Calculations on KZnSb$_{2}$ (space group P4/nmm) with GGA-PBE yield a mean atomic volume of 32 A^3/atom.
With r²SCAN+rVV10, we obtain for Na$_{2}$CaC (space group Fm$\bar{3}$m) a theoretical minimum vertical gap between the valence and conduction bands of 0.37 eV.
With HSE, we obtain for TaS$_{2}$Cl$_{2}$ (space group C2/m) a theoretical minimum vertical gap between the valence and conduction bands of 2.29 eV.
Calculations on Li$_{3}$B$_{5}$O$_{9}$ (space group C2) with r²SCAN yield a calculated density of 1.84 g/cm³ and an E$_{coh}$ of 6.09 eV/atom.
With r²SCAN, we obtain for cesium aluminum chloride (CsAlCl$_{4}$) (space group I$\bar{4}$) a magnetic moment per atom of 0.0 μ_B/atom.
Calculations on Pb2(IO3)F3 (space group Aem2) with r²SCAN+rVV10 yield a magnetic moment per atom of 0.0 μ_B/atom.
With HSE, we obtain for CsAg$_{2}$F$_{7}$ (space group Pmc2$_{1}$) a theoretical minimum vertical gap between the valence and conduction bands of 2.30 eV.
Calculations on Mo$_{2}$CrB$_{2}$ (space group P4/mbm) with GGA-PBEsol yield a calculated density of 8.52 g/cm³ and a density of states at the Fermi energy of 0.62 per eV per atom.
Calculations on Ni$_{2}$CdB (space group C2/m) with r²SCAN yield a B$_{0}$ of 159 GPa.
With r²SCAN, we obtain for RbCuF3 (space group C2221) a ΔH$_{f}$ of -2.4 eV/atom.
Calculations on BaCaSiO$_{4}$ (space group P3) with r²SCAN yield a magnetic moment per atom of 0.0 μ_B/atom.
Calculations on RbZn$_{4}$SbAs$_{2}$ (space group R$\bar{3}$m) with r²SCAN yield a ΔH$_{f}$ of -0.3 eV/atom.